Simulation summary

compound & space group & case & observed & functional & remark & electron affinity [eV] \\
\hline
In2Te5 & C2/m & (20-1) surface, ending in Te over Te and In, from the bulk band edges & - & HSE & - & 4.09 \\
HfVO$_4$ (001) surface & C2/m & terminated by O over O and HfV, from the bulk band edges & - & HSE & - & 4.56 \\
CHKN$_2$ (001) surface & P2$_1$2$_1$2$_1$ & terminated by H over CNH, from the bulk band edges & - & r2SCAN+rVV10 & - & 0.57 \\
half-Heusler YAuSn (311) surface & - & terminated by a half layer of Au over Sn, from the bulk band edges & - & r²SCAN & - & 3.90 \\
NaBa4Sb3O12 & Im-3m & (310) surface, ending in 2 O (out of 3 O) over Ba2Sb2O2, from the bulk band edges & - & r²SCAN & - & 2.88 \\
low-temperature V$_3$O$_5$ (001) surface & - & terminated by a half layer of O over 2 O, 2 V, 2 O, 2 V, 2 O, 2 V, 2 O, 2 O, 2 O, 2 V and 2 O, from the bulk band edges & - & r2SCAN+U & - & 4.55 \\
Ca2Sb2S5 & P21/c & (10-1) surface, ending in Ca over S, from the bulk band edges & - & r2SCAN+rVV10 & - & 2.70 \\
Al$_7$BN$_8$ (010) surface & Cm & terminated by Al$_3$BN$_4$ over N, from the bulk band edges & - & HSE & - & 1.67 \\
C$_{10}$H$_{10}$Cl$_4$MnN$_2$ (110) surface & C2/c & terminated by HCl over Mn, from the bulk band edges & - & HSE & - & 5.05 \\
ordered CdSiAs$_{0.5}$P$_{1.5}$ (100) surface & C2 & terminated by a half layer of P over CdSi, from the bulk band edges & - & HSE & - & 4.08 \\
Rb2Cu2TiS4 & P42/mcm & (001) surface, ending in half a plane of Rb over 2 S, from the bulk band edges & - & HSE & The ionisation energy lies outside the usual range, so it may be wrong & -0.36 \\
2H-AgFeO$_2$ (11$\bar{2}$0) surface & - & terminated by a half layer of AgFeO$_2$ over AgFeO$_2$, from the bulk band edges & - & HSE & - & 3.33 \\
double perovskite Mn$_2$CrSbO$_6$ (001) surface & - & terminated by Mn$_2$O$_2$ over 2 O, from the bulk band edges & - & r2SCAN+U & - & 2.73 \\
BaGe$_2$F$_6$ (110) surface & C2/c & terminated by F over Ba, from the bulk band edges & - & r²SCAN & - & 1.08 \\
Nd2CoMnO6 & P21/c & (111) surface, ending in O over 3 O, from the bulk band edges & - & r2SCAN+U & 4f levels left out & 4.32 \\
NdMnPO (101) surface & P4/nmm & terminated by P over MnO, from the bulk band edges & - & HSE & 4f levels left out & 3.46 \\
CuMg$_2$InS$_4$ (110) surface & I$\bar{4}$2m & terminated by CuInS$_2$ over S, from the bulk band edges & - & r²SCAN & - & 4.14 \\
Ca$_2$LaSbO$_6$ (010) surface & P2$_1$/c & terminated by O over O and O, from the bulk band edges & - & r²SCAN & - & 1.55 \\
C$_{16}$H$_{12}$CoN$_6$S$_2$ (201) surface & C2/c & terminated by H over S (out of C$_2$HNS), H (out of C$_2$HNS), C (out of CH), C$_2$H, H (out of CHN), a half layer of H$_2$N$_2$, CN (out of CHN), C, H (out of CH), C, H, C$_2$NS (out of C$_2$HNS), Co, C$_2$HN (out of C$_2$HNS) and C, from the bulk band edges & - & r2SCAN+rVV10 & - & 3.78 \\
MnSc$_2$TeO$_8$ (010) surface & Cmmm & terminated by 2 O over MnSc$_2$TeO$_4$, from the bulk band edges & - & HSE & - & 6.24 \\
melilite-type Na$_2$LiBe$_2$F$_7$ (101) surface & - & terminated by F (out of 3 F) over Na, 2 F (out of 3 F) and Be, from the bulk band edges & - & HSE & - & 0.77 \\
ErZnAsO (101) surface & P4/nmm & terminated by As over ZnO, from the bulk band edges & - & r²SCAN & 4f levels left out & 3.37 \\
FeSi-type RuSi (111) surface & - & terminated by a half layer of Ru over 3 Si, from the bulk band edges & - & HSE & - & 4.20 \\
(10-12)-oriented hexagonal Ag1 As2 Cu1 Sr2 surface & P-6m2 & outermost layer CuAs, subsurface 2 Sr, from the bulk band edges & - & r²SCAN & - & 2.80 \\
BeSnAsP (110) surface & I2$_1$2$_1$2$_1$ & terminated by P over BeSn, from the bulk band edges & - & HSE & - & 3.97 \\
Cu2CdGeTeSe3 & Cm & (110) surface, ending in half a plane of Te over Cd, from the bulk band edges & - & HSE & - & 4.18 \\
Sr$_2$Ca(PO$_4$)$_2$ (01$\bar{1}$5) surface & R$\bar{3}$m & terminated by O over 2 O, from the bulk band edges & - & HSE & - & 0.31 \\
AgAlSeS (101) surface & I2$_1$2$_1$2$_1$ & terminated by Ag over S, from the bulk band edges & - & r²SCAN & - & 3.87 \\
BaSrTi2O6 & P4/mmm & (101) surface, ending in half a plane of SrO over TiO2, from the bulk band edges & - & r²SCAN & - & 3.25 \\
Ba$_2$Ca$_2$Bi$_2$O (100) surface & I4/mmm & terminated by Ba$_2$Ca$_2$Bi$_2$O over Ba$_2$Ca$_2$Bi$_2$O, from the bulk band edges & - & HSE & - & 2.61 \\
PbSe & Cmcm & (131) surface, ending in PbSe over PbSe, from the bulk band edges & PbSe (Fm-3m): electron affinity 4.2 eV & HSE & - & 3.66 \\
Zn$_2$GaO$_2$N (110) surface & Cmc2$_1$ & terminated by ZnGaON over ZnGaON, from the bulk band edges & - & HSE & - & 4.20 \\